First-principles data

## ramsdellite-type O2Ti
r2SCAN results
non-SOC r2SCAN band gap: 2.95 eV
expt.: O2Ti (phase not stated): band gap = 3.2 eV

## Cu2La4Ni5 [P2/m, monoclinic]
r2SCAN results
mean imaginary part of the interband dielectric function from 800 to 2500 nm: 34

## AgRhZn6 [Pmm2, orthorhombic]
r2SCAN results
energy width ΔE of the hyperbolic window: 0.00 eV
mean imaginary part of the interband dielectric function from 800 to 2500 nm: 35

## C16H14Br2N2 [P21/c, monoclinic]
r2SCAN+rVV10 results
magnitude of C_Q(Br): 543 MHz
highest zero-field quadrupole resonance frequency of the Br nuclei: 272 MHz

## LaSc3Al8 [P3m1]
r2SCAN results
absorptive part of the interband relative permittivity at 0.5 eV: 78
absorptive part of the interband relative permittivity at 0.75 eV: 49
absorptive part of the interband relative permittivity at 1 eV: 38
absorptive part of the interband relative permittivity at 1.25 eV: 28
absorptive part of the interband relative permittivity at 1.5 eV: 27
absorptive part of the interband relative permittivity at 2 eV: 27

## Fr2NaAcCl6 [Fm-3m]
HSE06 results
calculated min. direct gap: 6.26 eV
calculated band gap with SOC: 6.23 eV
calculated direct gap E_g,dir with spin-orbit coupling included: 6.23 eV

## N2Sc3Sn2Ti [P3m1, trigonal]
r2SCAN results
average volume per atom: 16.2 A^3/atom

## Ba2CeAg2Se5 [C2/m]
r2SCAN+rVV10 results
avg. Bader vol. (Ag): 21.3 Å³
avg. Bader vol. (Ba): 27.4 Å³
avg. Bader vol. (Ce): 19.7 Å³
avg. Bader vol. (Se): 32.7 Å³

## S4Sc2Y [Cmcm, orthorhombic]
r2SCAN results
unscreened Drude plasma frequency ħω_p: 2.30 eV
smallest principal Drude plasma energy ħω_p: 1.48 eV
lowest plasmon excitation energy: 1.41 eV
energy width of the transparent range above the plasmon: 0.00 eV
solar absorptance α_s (opaque): 73 %
luminous transmittance T_lum for a 10 nm thin film: 87 %

## CCsF3O [P21/c, monoclinic]
r2SCAN results
calculated min. direct gap: 6.97 eV

## Am2Se2S [Cmcm]
r2SCAN+rVV10 results
mean Bader charge on americium atoms: 1.65 e
mean Bader charge on selenium atoms: -1.08 e
mean Bader charge on sulfur atoms: -1.14 e

## C14H12BrNO4 [C2, monoclinic]
r2SCAN+rVV10 results
occupation n_2p per C atom: 2.7
VBM-referenced center of mass of the occupied C 2p partial DOS: -4.58 eV
occupation n_1s per H atom: 0.6
VBM-referenced center of mass of the occupied H 1s partial DOS: -6.03 eV
occupation n_2p per O atom: 4.7
VBM-referenced center of mass of the occupied O 2p partial DOS: -3.21 eV

## Hf4O [Fdd2, orthorhombic]
r2SCAN results
incompressibility: 146 GPa

## AsFe2Se3 [Pm, monoclinic]
HSE06 results
calculated min. direct gap: 0.49 eV

## Ge4Li2O9 [Pca21, orthorhombic]
r2SCAN results
avg. Bader vol. (Li): 3.4 Å³
avg. Bader vol. (Ge): 7.1 Å³
avg. Bader vol. (O): 15.1 Å³

## Ga5InSr5 [P-6m2, hexagonal]
r2SCAN results
ΔE_f: -0.49 eV/atom